Simulation summary

crystal & system & method & remark & result \\
\hline
amorphous InGaZnO4 with 6.9 OH per nm² & band of the bend of OH bonded to two Zn (the lower in wavenumber of 2 such; one mode per cell) at the reacting site before the step O-AlCl2* + H2O → O-AlCl(OH)* + HCl (earlier: AlCl3 monomer binds at O-H and loses Cl as HCl), 1.2 nm² cell & rev-vdW-DF2 & such values missed their lab check in r2SCAN+rVV10; one small patch, and a learned potential made the glass & harmonic wavenumber 731 cm-1 \\
magnesium oxide MgO & sodium–hydrogen defect pair ($\mathrm{Na_{Mg}}$–$\mathrm{H_{i}}$), charge 0, Cs symmetry, local vibrational mode: the 2nd highest of 3, a bend or wag of H across its bond to O & r²SCAN & - & harmonic wavenumber 1173 cm-1; harmonic frequency with the defect's H replaced by D 857 cm-1 \\
OH-terminated amorphous SiO$_2$ (4.1 OH nm⁻²) & band of the Si-O stretch of O bonded to Ru and Si (the higher in wavenumber of 2 such; one mode per cell) at the reacting site after the step O-H* + O-Ru(EtCp)* → (O)2Ru* + EtCpH (earlier: Ru(EtCp)(dmpd) binds at O-H and loses dmpd as Hdmpd; dmpd = 2,4-dimethylpentadienyl), 1.5 nm² cell & r2SCAN+rVV10 & such values missed their lab check in r2SCAN+rVV10; one small patch, and a learned potential made the glass; the product may have lower forms & harmonic wavenumber 1016 cm-1; harmonic wavenumber with deuterium substituted for hydrogen 1015 cm-1 \\
bare Mo(110) & band of the rock of CH3 bonded to Si (mixed with the rock of CH3 bonded to Mo and Si; the higher in wavenumber of 2 such; one mode per cell) at the reacting site after the step SiMe3(NMe2) → SiMe3* + NMe2*, 1.1 nm² cell & GGA-PBEsol & such values missed their lab check in r2SCAN+rVV10; the product may have lower forms & harmonic wavenumber 790 cm-1 \\